Simulation summary

* tetragonal rutile tin dioxide, nitrogen on the oxygen site, charge +1, spin 1, about Cs symmetry, nucleus: O with 3 Sn at 2.07 to 2.08 Å, 2.73 Å from the atom with the most spin, mean of 2 alike: HSE06 (remark: this charge is never the stable one) ¹⁷O HFC principal value A_ii (lowest in magnitude) 0.49 MHz, principal component of A(¹⁷O) with the second-largest magnitude 1.04 MHz, ¹⁷O HFC principal value A_ii (greatest in magnitude) -16.4 MHz, core contribution to the ¹⁷O Fermi contact term 4.48 MHz
* gas-phase reaction PMe2(NiPr2) → PMe2 + NiPr2: ωB97M(2)//PBE0-D3(BJ) (remark: not checked against measurements) bond dissociation energy at 298 K (as an enthalpy) 293.3 kJ mol⁻¹
* Co (0001), bare, bis(ethylcyclopentadienyl)ruthenium adsorbed on a full inhibitor layer of acetylacetone (enol) (bound by Hacac → C5H7O2* + ½ H2; 2.7 per nm²), less one molecule per cell,, 1.47 nm² cell, gas at 10 Pa: transition-state theory on rev-vdW-DF2//r2SCAN+rVV10 (remark: not checked against measurements; with estimated vibrations) common logarithm of the fraction of sites occupied by the intact molecule at equilibrium at 250 °C, disregarding reactions -7.1
* Pca2₁ ZrO2 with 6.25% C on the cation sites, stress-free, one quasi-random Zr30C2O64 cell: HSE06 (remark: not checked against measurements) a-axis lattice constant 5.266 angstrom, unit-cell edge b 5.071 angstrom, unit-cell edge c 5.081 angstrom
* SiI4 adsorbed on bare C54-TiSi2(001), coverage 0.64 per nm², reacted: split into Si (on Si and Ti) and 4 × I (on Ti), 4 I-Si bonds opened: optB88-vdW (remark: not checked against measurements; the thin slab distorts; the surface is metastable, as it has a lower form; other products may be lower) reactive adsorption energy relative to the gas-phase molecule (negative = exothermic) -6.47 eV
* H_i in the Mo(110)/a-Al2O3/Mo(110) stack with 6.2 excess O per nm², 6.8 Å from the electrode's outer plane at interface 1, in the amorphous Al2O3, 8.9×10¹³ per cm²: r2SCAN (remark: one site in one model) equilibrium defect charge state at the electrode's Fermi level -1 e, number of electrons transferred from the defect to the electrode (Bader) -0.45, Bader charge of the H atom -0.75 e, H–Al bond length, the shortest bond of the H atom 1.59 angstrom
* uncovered, distorted (100) face of TaN in its cubic phase, surface Ta atom (bonded to 5 N, and to O of the adsorbate; 0.1 Å below the adsorbate-free surface's top heavy atom) beside reacted N2O (split into N2 (on Ta) and O (on Ta)), coverage 0.65 per nm²: PBEsol ΔSCF on r2SCAN+rVV10 geometries (remark: its lab check passed, but had no case like this; the thin slab distorts; the surface is metastable, as it has a lower form; the slab is probably too thin, so it may be 0.4 eV off; its calibration, in a metal, may not carry over; other products may be lower) binding energy E_b of the tantalum 4f7/2 level with respect to the Fermi energy after calibration to one experimental line 24.35 eV
* 180° domain wall on the (11-20) plane in wurtzite Zn0.750Mg0.250O, the armchair inversion boundary, one random arrangement of 240 sites: r2SCAN+rVV10 a-axis lattice parameter (single domain) 3.235 angstrom, unit-cell parameter c in the single-domain state 5.168 angstrom
* AlN [P63mc], Mn on Al's site at the prismatic stacking fault on (11-20), with a shift of 1/2[1-101], charge -1: r2SCAN (remark: not checked against measurements) segregation energy at the site closest to the fault plane (negative = bound) -0.341 eV
* clean Si(111)-2×2 with adatoms, band of the umbrella of SiH3 bonded to Si (one mode per cell) at the reacting site after the step SiH4(g) → SiH3* + H* (at an adatom and the nearest rest atom (bare Si and bare Si)), 1.5 nm² cell: r2SCAN+rVV10 (remark: not checked against measurements; this method's intensities are noisy on Si and Ge, and weak ones by twofold or more; the product may have lower forms) out-of-plane IR intensity per cell 94 km/mol
* bare W(110), reaction [C6H13S]* + Hf(NMe2)4 → NMe2* + [C6H13S]Hf(NMe2)3 (Hf(NMe2)4 = tetrakis(dimethylamido)hafnium) at a full inhibitor layer of hexanethiol (bound by HexSH → C6H13S* + ½ H2; 6.1 per nm²), less one molecule per cell,, 1.48 nm² cell: r2SCAN+rVV10 (remark: not checked against measurements; from a constrained structure, not a true saddle; the reference layer relaxed to a lower form) transition-state energy relative to the separated reactants 5.64 eV, ΔE‡ (from the adsorbed state) 6.39 eV
* hexagonal CaPd2Al3 [#191], r2SCAN structure: HSE06 + Boltzmann transport with a constant mean free path (remark: the same calculation in r2SCAN missed its lab check; a component's sign depends on the scattering that is assumed) ordinary Hall coefficient R_0 at 295 K in a weak field parallel to a (negative for electron-like carriers) 2.05 ×10⁻¹⁰ m³/C, ordinary weak-field Hall coefficient at 295 K with the field along the c axis (negative for electron-like carriers) -5.08 ×10⁻¹⁰ m³/C, orientationally averaged weak-field ordinary Hall coefficient at 295 K -0.330 ×10⁻¹⁰ m³/C
* (Zn, Si) co-doped layered hexagonal AlN with 12.5% Zn and 12.5% Si on the cation sites, layers held flat, stress-free, one quasi-random Al36Zn6Si6N48 cell: LDA (remark: not checked against measurements) a-axis lattice constant 3.271 angstrom, unit-cell edge c 4.149 angstrom
* quartz (silica) [#154], boron–nitrogen defect pair (B_{Si}–N_{O}), charge 0, spin 1, about C1 symmetry, nucleus: O with 2 Si at 1.59 to 1.62 Å, 2.63 Å from the atom with the most spin: r2SCAN on HSE06 geometries (remark: the ground state is unsure; HSE06, which gave the structure, may spread the hole too far; in a test radical the isotropic part was over 25% off the all-electron value) ¹⁷O hyperfine coupling (A_xx + A_yy + A_zz)/3 -8.06 MHz, anisotropic part b of the ¹⁷O hyperfine interaction (A∥ = a_iso + 2b) -2.77 MHz
* transition state for the gas-phase protolysis reaction TaCl5 + CH3OH → Ta(CH3O)Cl4 + HCl, singlet path: ωB97X-D3(BJ) d(Ta–Cl) of the breaking bond 2.69 angstrom, MBO of the breaking Ta–Cl bond 0.47, d(H–O) of the breaking bond 1.40 angstrom, MBO of the breaking H–O bond 0.23, distance between the Ta and O atoms of the bond being made 1.99 angstrom, Mayer's bond order for the nascent tantalum-oxygen bond 0.83
* the gas-phase reaction Zn(C2H5)Br → ZnHBr + C2H4: PBE0-D3(BJ) (remark: the same calculation in ωB97M-V missed its lab check on main-group barriers) activation enthalpy at 298 K (one step) 210.8 kJ mol⁻¹, entropy of activation at 298 K and 1 bar for a single step -9 J/(mol K)
* RuAl(110) (clean surface), C atom (in C4H11NSi; bonded to 3 H and C; C-C 1.52 Å) of reacted SiH3(NEt2) (split into C4H11NSi (on Al and Ru) and 2 × H (on Ru)), coverage 1.00 per nm²: RPBE ΔSCF on r2SCAN+rVV10 geometries (remark: not checked against measurements; other products may be lower; the hole is probably overscreened in this small cell; a charge-transfer final state, so the main line may lie higher) core-level C 1s binding-energy shift (relative to C bonded to 3 H and C in gaseous SiH3(NEt2), after adding the adsorbate-free surface's work function) -0.51 eV
* rhombohedral ZnInGaO4 (indium gallium zinc oxide) [#160], niobium on the indium site, ordered model, charge +2, no free-carrier scattering, 1e20 defects/cm³, 300 K, relaxation-time approximation: r2SCAN + T-matrix and Boltzmann transport (remark: this method missed its lab check on dopants that give free carriers; the defect's scattering is probably a little low; the change in the bonds probably reaches beyond the atoms calculated; the real, disordered material conducts heat much less well) frequency below which phonons carry 50% of the heat 1.4 THz, cutoff phonon mean free path for 50% accumulation of κ_lat 220 nm
* gas-phase reaction Rh(MeCp)(CO)2 → Rh(MeCp)(CO) + CO: ωB97M-V//PBE0-D3(BJ) (remark: not checked against measurements; a ground state's spin is unsure) bond dissociation energy at 298 K (as an enthalpy) 207.0 kJ mol⁻¹, reaction free energy at 298 K and 1 bar 161 kJ mol⁻¹, reaction free energy at 500 K and 1 bar 129 kJ mol⁻¹, reaction free energy at 700 K and 1 bar 97 kJ mol⁻¹
* amorphous In-Ga-Zn oxide (In:Ga:Zn = 1:3:2), 24 Zn atoms, defect-free, quenched sample 5: LAK on r2SCAN geometries (remark: such values missed their lab check; a learned potential made the glass) absolute zinc-67 quadrupolar coupling C_Q averaged over all zinc atoms 22.0 MHz, mean absolute ⁶⁷Zn C_Q of the 21 ZnO4 sites 22.3 MHz, mean absolute ⁶⁷Zn C_Q of the 3 ZnO5 sites 19.6 MHz
* the reaction CH2OH* → CHOH* + H* on Si-terminated NbSi2(10-12): rev-vdW-DF2 (remark: this method missed its lab check) E_TS − E_IS, with the adsorbed reactant as initial state 1.10 eV
* cubic Sc2O3 [Ia-3], vacancy of O next to a vacancy of O, in its lowest form at each charge: DD-r2SCAN (remark: not checked against measurements) relaxation volume for q = +1, E_F at the VBM 0.6 Å^3, relaxation volume for q = +1, E_F at the CBM 2.0 Å^3
* otherwise H-covered Si(001)-(2×1) with SB steps (nonrebonded), reaction Br* + H* → HBr(g) (recombinative desorption) at two neighbouring atoms of a step's edge (Ge-Br and Ge-H), 4.73 nm² cell: HSE06-D3(BJ)//r2SCAN+rVV10 with a ωB97M-V cluster correction (remark: not checked against measurements; a state with two lone dangling bonds may have a lower, spin-polarized form) reaction energy, final state = products on the surface before desorption 2.60 eV
* Cu2O(100) with bridging OH at an areal density of 5.6/nm², standing in for copper's native oxide, reaction O-H* + Ru(PhEt)(Et-chd) → O-Ru(PhEt)(Et-chd·H)* (Ru(PhEt)(Et-chd) = (1-ethyl-1,4-cyclohexadiene)(ethylbenzene)ruthenium), 1.43 nm² cell: r2SCAN+rVV10 d_TS(H–C) of the bond formed in the reaction 1.15 angstrom, d_TS(Ru–O) of the bond formed in the reaction 2.99 angstrom, d_TS(O–H) of the bond cleaved in the reaction 1.79 angstrom, lower bound on the imaginary frequency along the reaction coordinate at the transition state 248 cm-1, ZPE(TS) − ZPE(separated reactants) -0.01 eV